Calculated properties

VBiAgO5 in P-1
functional: DFT-r2SCAN
elastic constant (C45): 12.0 GPa
elastic constant (C46): 3.3 GPa
elastic constant (C56): 3.7 GPa

Cu3(OH)2F4 in P21/c
functional: DFT-r2SCAN
elastic constant (C46): 0.0 GPa